Calculated properties

r2SCAN ΔSCF on r2SCAN+rVV10 geometries predicts that a C atom (in C12H31N4W; bonded to N and 3 C; one of 2 alike) of reacted W(NtBu)2(NMe2)2 (turned into C12H31N4W (with H from the slab, on O)) on amorphous Al2O3 with a surface OH density of 7.2 nm⁻² (0.45 nm⁻² coverage) (remark: its lab check passed, but had no case like this; one small patch, and a learned potential made the glass; the surface is metastable, as it has a lower form; other products may be lower) has a C 1s core ionization energy (relative to the vacuum level of the surface with no adsorbate, calibrated using one experimental peak) of 291.37 eV.
r2SCAN ΔSCF on r2SCAN+rVV10 geometries gives a C atom (in C8H21HfN2O2; bonded to 2 H, N and C; one of 2 alike) of the adsorbed product of the step O-Hf(NEtMe)3* + glycol → O-Hf(NEtMe)2(OCH2CH2OH)* + HNEtMe (earlier: Hf(NEtMe)4 binds at O-H and loses NEtMe as HNEtMe) on SiO2(101) (α-cristobalite, single SiOH: 4.9 nm⁻²) (0.61 nm⁻² coverage) (remark: its lab check passed, but had no case like this; the product may have lower forms) a C 1s core ionization energy (relative to the vacuum level of the surface with no adsorbate, calibrated using one experimental peak) of 290.82 eV.
r2SCAN ΔSCF on r2SCAN+rVV10 geometries predicts that a C atom (bonded to F, and to 3 Si of the surface) of intact adsorbed CF on (111)-oriented CoSi2 with a bare surface ending in the atomic planes Si, Co, Si (0.91 nm⁻² coverage) (remark: its lab check passed, but had no case like this; at best metastable, as a reacted form is lower; a bond of the surface opens) has a C 1s BE (vs. EF, one-point calibration to experiment) of 284.58 eV.
PBEsol ΔSCF on r2SCAN+rVV10 geometries gives a C atom (in CH3; bonded to 3 H, and to 2 Mo of the surface) of reacted InMe3 (split into CH3In (on Mo) and 2 × CH3 (on Mo)) on Mo(110) slab with a p(2×1) array of O adatoms in threefold-coordinated hollows (½ monolayer) (0.89 nm⁻² coverage) (remark: its lab check passed, but had no case like this; other products may be lower) a C 1s BE (vs. EF, one-point calibration to experiment) of 283.58 eV.
r2SCAN ΔSCF on r2SCAN+rVV10 geometries predicts that a C atom (bonded to 3 H and N; one of 6 alike) of intact adsorbed ZrCp(NMe2)3 on p(2×2) asymmetric-dimer reconstruction of clean Si(100) (0.85 nm⁻² coverage) (remark: its lab check passed, but had no case like this; partly dissociated, with a bond stretched by over 18%) has a C 1s core ionization energy (relative to the vacuum level of the surface with no adsorbate, calibrated using one experimental peak) of 291.27 eV.
PBEsol ΔSCF on r2SCAN+rVV10 geometries predicts that a C atom (in C4O4W; bonded to O and W; one of 3 alike) of reacted W(CO)6 (split into C4O4W (on Ir and O) and 2 × CO (on Ir)) on Ir(111)-(2×2) with 0.25 ML of O in fcc sites (0.98 nm⁻² coverage) (remark: its lab check passed, but had no case like this; other products may be lower) has a C 1s BE (vs. EF, one-point calibration to experiment) of 285.43 eV.
RPBE ΔSCF on r2SCAN+rVV10 geometries predicts that a C atom (bonded to 3 H and C) of intact adsorbed RuCpEt(CO)2 on adsorbate-free Ru (0001) facet (0.99 nm⁻² coverage) (remark: its lab check passed, but had no case like this; at best metastable, as a reacted form is lower; the hole is probably overscreened in this small cell; a charge-transfer final state, so the main line may lie higher) has a C 1s BE (vs. EF, one-point calibration to experiment) of 284.60 eV.
RPBE ΔSCF on r2SCAN+rVV10 geometries gives a C atom (bonded to 2 H and 2 C; one of 2 alike) of intact adsorbed (benzene)(1,3-cyclohexadiene)ruthenium on bare (100) face of TiN (0.86 nm⁻² coverage) (remark: its lab check passed, but had no case like this; partly dissociated, with a bond stretched by over 18%; the hole is probably overscreened in this small cell; a charge-transfer final state, so the main line may lie higher) a C 1s BE (vs. EF, one-point calibration to experiment) of 285.67 eV.
PBEsol ΔSCF on r2SCAN+rVV10 geometries predicts that a C atom (in C7H11HfN; bonded to H, 2 C and Hf; one of 5 alike) of the adsorbed product of the step O-H* + O-Hf(C5H5)(NMe2)2* → (O)2Hf(C5H5)(NMe2)* + HNMe2 (earlier: HfCp(NMe2)3 binds at O-H and loses NMe2 as HNMe2) on hydroxylated m-HfO2(-111) slab with 2.3 singly coordinated and 2.3 bridge-bonded OH groups per nm² of surface (0.76 nm⁻² coverage) (remark: its lab check passed, but had no case like this; the product may have lower forms) has a C 1s core ionization energy (relative to the vacuum level of the surface with no adsorbate, calibrated using one experimental peak) of 289.52 eV.
HSE06 ΔSCF on r2SCAN+rVV10 geometries gives a surface C atom (bonded to 4 C; 0.7 Å below the surface's top heavy atom; one of 16 alike) of bare diamond(100), with symmetric dimers (2×1) a C 1s binding energy (referenced to the vacuum level, calibrated to one measured line) of 290.99 eV and a C 1s binding energy shift relative to the substrate peak of -0.01 eV.
r2SCAN ΔSCF on r2SCAN+rVV10 geometries predicts that a C atom (in C2H6In; bonded to 3 H and In; one of 2 alike) of the adsorbed product of the step O-H* + InMe3 → O-InMe2* + CH4 on hydroxylated anatase TiO2(001) at a terminal OH coverage of 4.7 nm⁻² (0.78 nm⁻² coverage) (remark: its lab check passed, but had no case like this; the real surface's full reconstruction is left out; the product may have lower forms) has a C 1s core ionization energy (relative to the vacuum level of the surface with no adsorbate, calibrated using one experimental peak) of 288.84 eV.
HSE06 ΔSCF on r2SCAN+rVV10 geometries gives a C atom (bonded to H, 2 C and Zr; one of 10 alike) of gaseous dichlorobis(cyclopentadienyl)zirconium (ZrCp2Cl2) (isolated, in vacuum) (remark: its lab check passed, but lacked some of these elements) a C 1s binding energy (referenced to the vacuum level, calibrated to one measured line) of 290.60 eV and a shift in C 1s core ionisation energy relative to carbon attached to 4 H in CH4 gas of -0.24 eV.